Calculations on triclinic Tb2Mn14Ga3C2 [P-1] with DFT-PBE (remark: 4f levels left out) yield a computed lowest unoccupied minus highest occupied band energy on the Brillouin-zone sampling grid (can exceed the band gap, 0 if smaller than 0.1 eV) of 0.00 eV. With PBE+U, we obtain for cubic Mn6BiO8 [Fm-3m] a computed lowest unoccupied minus highest occupied band energy on the Brillouin-zone sampling grid (can exceed the band gap, 0 if smaller than 0.1 eV) of 0.00 eV. Calculations on orthorhombic ErFe2Al10 [Cmcm] with DFT-PBE (remark: 4f levels left out) yield a computed lowest unoccupied minus highest occupied band energy on the Brillouin-zone sampling grid (can exceed the band gap, 0 if smaller than 0.1 eV) of 0.00 eV. With DFT-r2SCAN, we obtain for monoclinic RbLiFeO2 [C2/m] a computed lowest unoccupied minus highest occupied band energy on the Brillouin-zone sampling grid (can exceed the band gap, 0 if smaller than 0.1 eV) of 1.79 eV. With DFT-PBE, we obtain for cubic V6Ni16Ge7 [Fm-3m] a computed lowest unoccupied minus highest occupied band energy on the Brillouin-zone sampling grid (can exceed the band gap, 0 if smaller than 0.1 eV) of 0.00 eV. With PBE+U, we obtain for cubic Gd3Au6Ga2 [Im-3m] a computed lowest unoccupied minus highest occupied band energy on the Brillouin-zone sampling grid (can exceed the band gap, 0 if smaller than 0.1 eV) of 0.00 eV. Calculations on cubic Cr3Fe2B [P4132] with DFT-PBE yield a computed lowest unoccupied minus highest occupied band energy on the Brillouin-zone sampling grid (can exceed the band gap, 0 if smaller than 0.1 eV) of 0.00 eV. Calculations on orthorhombic YFe4Co2Sn6 [Immm] with DFT-PBE yield a computed lowest unoccupied minus highest occupied band energy on the Brillouin-zone sampling grid (can exceed the band gap, 0 if smaller than 0.1 eV) of 0.00 eV. With DFT-r2SCAN, we obtain for LaCo4Ni3O12 [Im-3] a computed lowest unoccupied minus highest occupied band energy on the Brillouin-zone sampling grid (can exceed the band gap, 0 if smaller than 0.1 eV) of 0.00 eV. With DFT-PBE, we obtain for hexagonal Mg3Mn3Al7 [P63/mmc] a computed lowest unoccupied minus highest occupied band energy on the Brillouin-zone sampling grid (can exceed the band gap, 0 if smaller than 0.1 eV) of 0.00 eV. Calculations on rhombohedral Mn3AsO4F3 [R3] with DFT-r2SCAN yield a computed lowest unoccupied minus highest occupied band energy on the Brillouin-zone sampling grid (can exceed the band gap, 0 if smaller than 0.1 eV) of 2.25 eV. Calculations on monoclinic K6Cr2O7 [P21/c] with PBE+U yield a computed lowest unoccupied minus highest occupied band energy on the Brillouin-zone sampling grid (can exceed the band gap, 0 if smaller than 0.1 eV) of 2.27 eV. Calculations on cubic V4Ir7Si6 [Im-3m] with DFT-PBE yield a computed lowest unoccupied minus highest occupied band energy on the Brillouin-zone sampling grid (can exceed the band gap, 0 if smaller than 0.1 eV) of 0.00 eV. Calculations on hexagonal Dy3Zr7Cr3As3 [P-62m] with DFT-PBE (remark: 4f levels left out) yield a computed lowest unoccupied minus highest occupied band energy on the Brillouin-zone sampling grid (can exceed the band gap, 0 if smaller than 0.1 eV) of 0.00 eV. Calculations on rhombohedral NiZrO3 [R-3] with PBE+U yield a computed lowest unoccupied minus highest occupied band energy on the Brillouin-zone sampling grid (can exceed the band gap, 0 if smaller than 0.1 eV) of 4.03 eV. Calculations on hexagonal Hf9Mn4Fe [P63/mmc] with DFT-PBE yield a computed lowest unoccupied minus highest occupied band energy on the Brillouin-zone sampling grid (can exceed the band gap, 0 if smaller than 0.1 eV) of 0.00 eV. With DFT-r2SCAN, we obtain for orthorhombic CoTlCrO4 [Imma] a computed lowest unoccupied minus highest occupied band energy on the Brillouin-zone sampling grid (can exceed the band gap, 0 if smaller than 0.1 eV) of 0.23 eV. With DFT-r2SCAN, we obtain for K2CoFeF7 [Imma] a computed lowest unoccupied minus highest occupied band energy on the Brillouin-zone sampling grid (can exceed the band gap, 0 if smaller than 0.1 eV) of 0.62 eV. Calculations on monoclinic Mn2Ga7Pb3 [C2/c] with DFT-PBE yield a computed lowest unoccupied minus highest occupied band energy on the Brillouin-zone sampling grid (can exceed the band gap, 0 if smaller than 0.1 eV) of 0.00 eV. With DFT-r2SCAN, we obtain for trigonal NaNiTiF6 [P321] a computed lowest unoccupied minus highest occupied band energy on the Brillouin-zone sampling grid (can exceed the band gap, 0 if smaller than 0.1 eV) of 0.52 eV. Calculations on orthorhombic PrCoInSn3 [Cmmm] with DFT-PBE (remark: 4f levels left out) yield a computed lowest unoccupied minus highest occupied band energy on the Brillouin-zone sampling grid (can exceed the band gap, 0 if smaller than 0.1 eV) of 0.00 eV. Calculations on monoclinic Ca3HoMn4O12 [Pm] with DFT-r2SCAN (remark: 4f levels left out) yield a computed lowest unoccupied minus highest occupied band energy on the Brillouin-zone sampling grid (can exceed the band gap, 0 if smaller than 0.1 eV) of 0.00 eV. Calculations on Lu2MnNiO6 [P21/c] with PBE+U yield a computed lowest unoccupied minus highest occupied band energy on the Brillouin-zone sampling grid (can exceed the band gap, 0 if smaller than 0.1 eV) of 1.98 eV. Calculations on hexagonal Ta2NiP2 [P63/mmc] with DFT-PBE yield a computed lowest unoccupied minus highest occupied band energy on the Brillouin-zone sampling grid (can exceed the band gap, 0 if smaller than 0.1 eV) of 0.00 eV. Calculations on tetragonal Rb2CoZnF6 [P4/mmm] with DFT-r2SCAN yield a computed lowest unoccupied minus highest occupied band energy on the Brillouin-zone sampling grid (can exceed the band gap, 0 if smaller than 0.1 eV) of 0.00 eV. With DFT-r2SCAN, we obtain for hexagonal RbCaV3O9 [P-6c2] a computed lowest unoccupied minus highest occupied band energy on the Brillouin-zone sampling grid (can exceed the band gap, 0 if smaller than 0.1 eV) of 3.02 eV. Calculations on TbNi4Tl2Si4 [I-42m] with DFT-PBE (remark: 4f levels left out) yield a computed lowest unoccupied minus highest occupied band energy on the Brillouin-zone sampling grid (can exceed the band gap, 0 if smaller than 0.1 eV) of 0.00 eV. With PBE+U, we obtain for orthorhombic MnReO3F2 [Cmcm] a computed lowest unoccupied minus highest occupied band energy on the Brillouin-zone sampling grid (can exceed the band gap, 0 if smaller than 0.1 eV) of 0.16 eV. With PBE+U, we obtain for tetragonal BaLaVO4 [I4mm] a computed lowest unoccupied minus highest occupied band energy on the Brillouin-zone sampling grid (can exceed the band gap, 0 if smaller than 0.1 eV) of 1.32 eV. With DFT-PBE, we obtain for monoclinic Dy8Fe2Rh3B12 [C2/m] (remark: 4f levels left out) a computed lowest unoccupied minus highest occupied band energy on the Brillouin-zone sampling grid (can exceed the band gap, 0 if smaller than 0.1 eV) of 0.00 eV. Calculations on zircon-type ErVO4 with PBE+U (remark: 4f levels left out) yield a computed lowest unoccupied minus highest occupied band energy on the Brillouin-zone sampling grid (can exceed the band gap, 0 if smaller than 0.1 eV) of 2.98 eV. With PBE+U, we obtain for triclinic SrCr2As2O8 [P1] a computed lowest unoccupied minus highest occupied band energy on the Brillouin-zone sampling grid (can exceed the band gap, 0 if smaller than 0.1 eV) of 1.65 eV.